Computed values

When a Ga atom (with a share of the trapped electrons; neighbours O at 1.84, 1.84 and 1.86 Å; nearest metal In at 2.57 Å; 3.54 Å from the defect) at interstitial H (charge -1; as a hydroxyl; nearest metals Zn at 2.6 Å, Zn at 2.7 Å, Zn at 2.8 Å, In at 2.9 Å and In at 3.3 Å) in InGaZnO4 (amorphous, quench rate = 270 K/ps) is calculated with LAK ΔSCF on r2SCAN geometries (remark: not checked against measurements; a learned potential made the glass; metals trap two of the electrons, and in HSE06 such forms are almost never as stable as charge +1; includes a lasting rearrangement of the glass; without the cell's charged background, about 0.2 eV higher per unit of positive charge), the ΔEB(Ga 2p) with respect to the pristine-film Ga average is -0.83 eV.